With r2SCAN, we obtain for CaO2 (space group I4/mmm) (remark: doubtful) a hole eff. mass (directional harmonic avg.) of 2.004 mₑ.
Calculations on ordered Ge0.125Si0.875C (space group P3m1) (-1.5% uniaxial strain along [0001]) with PBE yield a hole eff. mass (directional harmonic avg.) of 0.660 mₑ, a ΔE vs. the undeformed cell of 3.985 meV per atom and an axial stress under uniaxial loading (tensile positive) of -7.901 GPa.
With PBE, we obtain for CaCN2 (space group R-3m) (+2.4% uniaxial strain along [11-20]) a hole eff. mass (directional harmonic avg.) of 0.881 mₑ, a ΔE vs. the undeformed cell of 1.825 meV per atom and an axial stress under uniaxial loading (tensile positive) of 1.748 GPa.
Calculations on K5SeCl3 (space group P-62m) with revPBE (remark: doubtful) yield a hole eff. mass (directional harmonic avg.) of 1.510 mₑ.
Calculations on TiO2 (space group P6222) with LDA (remark: doubtful) yield a hole eff. mass (directional harmonic avg.) of 1.658 mₑ. Experiment gives TiO2 (anatase, I41/amd) a hole mass of 0.8 m_e (298 K).
With PBEsol, we obtain for ordered GeS0.5Te0.5 (space group Cm) (+2% biaxial strain in the (001) plane, other dimensions held) (remark: doubtful) a hole eff. mass (directional harmonic avg.) of 0.194 mₑ.
Calculations on Ba2ZrSi2O8 (space group P4bm) (-1.5% biaxial strain in the (001) plane) with PBE (remark: doubtful) yield a hole eff. mass (directional harmonic avg.) of 3.149 mₑ.
With PBE, we obtain for K2TaSbO6 (space group P4/mmm) (remark: doubtful) a hole eff. mass (directional harmonic avg.) of 1.287 mₑ.
With LDA, we obtain for ordered ZnS0.875Se0.125 (space group P3m1) (at 20 GPa) a hole eff. mass (directional harmonic avg.) of 0.413 mₑ.
With PBE+D3, we obtain for Ga4TeSe2S (space group P3m1) a hole eff. mass (directional harmonic avg.) of 0.299 mₑ.
Calculations on TiGe3O8 (space group Immm) (on the lattice of TiSi3O8) with PBE yield a hole eff. mass (directional harmonic avg.) of 1.394 mₑ.
Calculations on LiPSe2 (space group Cc) (+0.8% biaxial strain in the (100) plane) with PBE yield a hole eff. mass (directional harmonic avg.) of 0.629 mₑ, a ΔE vs. the undeformed cell of 0.436 meV per atom and an average in-plane normal stress (+ tensile, − compressive) of 0.440 GPa.